Calculated properties

free-standing Hf$_{0.5}$Zr$_{0.5}$O$_2$ slab (parent phase: antipolar orthorhombic Pbca, orientation: (210), cation layers: 8), indices defined for lattice constants 10.0, 5.2, 5.1 Å, hafnium and zirconium occupying alternate planes, double-sided adsorption with 6 H$_2$O per side in a 73 Å² cell by r²SCAN+rVV10 (remark: not checked against measurements; sensitive to the arrangement of H) → mean bond length in cation layer 7 (counted from the face with the higher vacuum level) 2.140 Å, mean bond length in cation layer 8 (counted from the face with the higher vacuum level) 2.137 Å